Simulation summary

When the neutral point defect Va(Ag) in monoclinic Ag2CdSiTe2Se2 in #5 is calculated with r2SCAN+rVV10, the change of the net moment by a vacancy is 0.00 μB.

We ran r2SCAN on a (02-21) slab of trigonal Pt3Be2 in #164 and found that its surface energy is 2.22 J/m².

When rhombohedral Ba2CuO2Cl in #166 is calculated with r2SCAN, the calculated band gap is 2.61 eV.

When tetragonal Mn3Ge5 in #118 is calculated with r2SCAN, the magnetic moment is 0.00 μB per atom.

When Ba2Ag5Al5 in Cmmm is calculated with r2SCAN, the root-mean-square Fermi velocity is 6.57 10⁵ m/s, the plasma frequency along a is 4.51 eV, the plasma frequency along b is 4.05 eV and the plasma frequency along c is 4.18 eV.

When rhombohedral Gd15LuCu16O48 in #146 is calculated with HSE06, the calculated band gap is 1.96 eV.

We ran r2SCAN+rVV10 on a (100) slab of monoclinic BaBiBS4 in #12 and found that its surface energy is 0.27 J/m².

We ran r2SCAN on a (101) slab of tetragonal AgCuHgSnSe4 in #82 and found that its surface energy is 0.32 J/m².

When RbUO3Br in P21/m is calculated with r2SCAN, the electronic permittivity by r2SCAN is 3.60.

We ran r2SCANh on tetragonal AgZn2AlO4 in #121 and found that its calculated band gap is 1.63 eV.

We ran r2SCAN+rVV10 on monoclinic Cu2ZrBr6 in #12 and found that its calculated band gap is 1.60 eV.

We ran HSE06 on monoclinic OsGa15Si8Te8 in #5 and found that its calculated band gap is 0.00 eV.